Task: estimate the HSE06 result for a nearest-neighbor Ge_Zr–Sc_Zr pair in m-ZrO₂ (charge 0, spin 1/2, about C1 symmetry, nucleus: Zr with 7 O at 2.08 to 2.22 Å, 3.17 Å from the atom with the most spin) (remark: a lower, rearranged state exists; the isotropic part is numerically unsure by about 3 MHz; the isotropic part lacks core polarization).
Answer: isotropic ⁹¹Zr hyperfine coupling a 5.45 MHz

Q: What does PBEsol on r2SCAN geometries give for Cr diffusion via vacancies in Mo₃Si (Pm3̄n, No. 223) (replacing molybdenum, with a molybdenum-site vacancy as its partner) (remark: the same calculation in r2SCAN missed its lab check)?
A: The activation energy of diffusion at a fixed vacancy concentration is 2.69 eV.

Task: estimate the ωB97M-V/C-PCM//B3LYP-D4 result for the reaction in which H₂O₂ oxidizes the Si-Si bond of the silicon model cluster SiF₃-SiH(SiH₃)₂ in water (explicit solvation by 3 extra waters, 1 molar etchant, oxidation in more than one elementary step) (remark: this method missed its lab check; the change with temperature is unreliable).
Answer: log10 of the Eyring rate per bond in s⁻¹ (80 °C, 1 mol/L of etchant) 0.7

Task: estimate the HSE06 result for the point defect Re_Al in Ga₃AlP₄ (P4̄3m, No. 215) (alloy with ordered site occupancies).
Answer: distance from the Re atom to its nearest neighbour, P (charge +2) 2.30 Å, displacement of the Re atom from the lattice site (charge +2) 0.02 Å, distance from the Re atom to its nearest neighbour, P (charge +1) 2.30 Å, displacement of the Re atom from the lattice site (charge +1) 0.01 Å, distance from the Re atom to its nearest neighbour, P (charge 0) 2.29 Å and displacement of the Re atom from the lattice site (charge 0) 0.01 Å

Q: What does r2SCAN ΔSCF give for an In atom (with a share of the trapped electrons; neighbours O at 2.10, 2.32, 2.35, 2.39 and 2.47 Å; nearest metal Zn at 2.72 Å; 2.86 Å from the defect) at interstitial H (charge -1; as a hydroxyl; nearest metals Zn at 2.6 Å, In at 2.7 Å, Ga at 2.8 Å, In at 2.9 Å and In at 2.9 Å) in amorphous InGaZnO_x (In/Ga/Zn molar ratio 5/1/6) (remark: not checked against measurements; a learned potential made the glass; it may ionize in a larger cell; metals trap two of the electrons, and in HSE06 such forms are almost never as stable as charge +1; without the cell's charged background, about 0.2 eV higher per unit of positive charge)?
A: The core-level In 3d binding-energy shift (relative to its element's mean in the defect-free film) is -0.55 eV.

Q: What does ωB97M-V//ωB97X-D3(BJ) give for the bimolecular gas-phase abstraction step SiCl₃ + MoO₂F₂ → SiCl₃F + MoO₂F (remark: this method missed its lab check on activation energies)?
A: The activation enthalpy at 298 K (from separated reactants, doublet path) is 1.1 kJ/mol.

Task: estimate the transition-state theory on RPBE with r2SCAN+rVV10's prefactor result for a single Zr adatom at an A step (with a square microfacet) of Ir(111) (remark: the same calculation in r2SCAN+rVV10 missed its lab check on barriers; the prefactor is assumed, and may be tenfold off).
Answer: rate per path of descending the step by exchange (25 °C) 2.9 s⁻¹, rate per path of descending the step by exchange (100 °C) 730 s⁻¹, rate per path of descending the step by exchange (250 °C) 400000 s⁻¹ and rate per path of descending the step by exchange (400 °C) 1.3e+07 s⁻¹

Q: What does HSE06 give for the point defect V_Si in ZrSiO₄ (I4₁/amd, No. 141) (total magnetic moment 1 μB for q = -1 and 0 μB for q = -2, metastable configuration at q = -1) (remark: one charge is never the lowest (negative U))?
A: The mass-weighted displacement ΔQ between the charge states (-1/-2) is 4.19 amu^½ Å and the largest displacement of an atom between the charge states (-1/-2) is 0.36 Å.

Task: estimate the rev-vdW-DF2//r2SCAN+rVV10 result for the reaction Hf(OH)3* + Cl* + H2O(g) → Hf(OH)4* + HCl(g) at a top Hf atom (originally bonded to 4 O and 3 Cl) on chlorinated m-HfO₂(1̄11) with 9.2 Cl/nm² (periodic surface cell, 1.31 nm² in area) (remark: not checked against measurements; a state may be metastable; includes the strain of a crowded layer; may include a rearrangement of the surface).
Answer: reaction energy of the ligand's uptake -0.18 eV

Task: estimate the HSE06 result for the point defect Hf_Al in theta-Al₂O₃ (C2/m, No. 12) (charge 0, spin 1/2, on the Al site with 6 O at a mean 1.93 Å, about Cs symmetry, nucleus: Al with 6 O at 1.84 to 2.00 Å, 4.39 Å from the atom with the most spin) (remark: the isotropic part lacks core polarization).
Answer: isotropic ²⁷Al hyperfine coupling a 32.5 MHz and axial ²⁷Al hyperfine coupling b (A∥ = a + 2b) 1.44 MHz

Task: estimate the r²SCAN result for an O atom (bonded to 2 Ga and 1 Zn; 2.50 Å from the defect) at interstitial H (charge -1; as a hydroxyl; nearest metals Zn at 2.5 Å, Zn at 2.6 Å, In at 2.8 Å, Ga at 2.9 Å and Zn at 3.1 Å) in a-InGaZnO₄ at a low density of 5.24 g/cm³ (remark: not checked against measurements; a learned potential made the glass; the structure isn't a minimum in HSE06; metals trap two of the electrons, and in HSE06 such forms are almost never as stable as charge +1; without the cell's charged background, about 0.2 eV higher per unit of positive charge; with the core hole its sign may differ).
Answer: initial-state O 1s binding-energy shift (relative to its element's mean in the defect-free film) 0.52 eV and initial-state O 1s binding-energy shift (relative to the same atom without the defect) 0.46 eV

Task: estimate the ωB97M-V/SMD//B3LYP-D4 result for the aqueous cleavage of the In-P bond of In(OH)2(H2O)-PH2 (a cluster model of InP) by OH⁻ (6 further explicit waters, etchant at 1 mol/L, hydrolysis) (remark: this method missed its lab check; the change with temperature is unreliable; the metal has fewer neighbors than in many solids, so may react far more easily than its film; the metal may hold too few waters; ωB97M-V's barriers on metals are below measured ones).
Answer: Gibbs energy barrier at 80 °C (largest rise from the reactants or any minimum reached first) 98.0 kJ/mol and log10 of the Eyring rate per bond in s⁻¹ (80 °C, 1 mol/L of etchant) -1.6